Computed values

Within LDA, Ag₂ZnSiSeS₃ (space group P1) is found to have an energy of mixing from Ag2ZnSiSe4 and Ag2ZnSiS4 in the I-4 structure of 3.615 meV/atom.